r2SCAN+rVV10//rev-vdW-DF2 gives cubic Co3O4 (remark: not checked against measurements; open d shells are described poorly without a U) a formation energy of -1.43 eV per atom. In the lab, it shows a formation enthalpy of -1.28 eV/atom (298 K).